DFT results

| compound | space group | theory | magnetization M [μB/atom] |
|---|---|---|---|
| SnLiNaS₃ | Cc, No. 9 | r²SCAN | 0.0 |